BiBa₄Te₂Br [#139] / r²SCAN+D4 (remark: without LO-TO splitting) / highest Γ-point phonon frequency: 105 cm^-1
BiScKCsS₄ [#10] / r2SCAN / frequency of the lowest Γ-point optical mode (negative values denote imaginary frequencies): 49.14 cm^-1 / orientationally averaged electronic relative permittivity ε_r,∞: 6.042 / directionally averaged long-wavelength refractive index: 2.458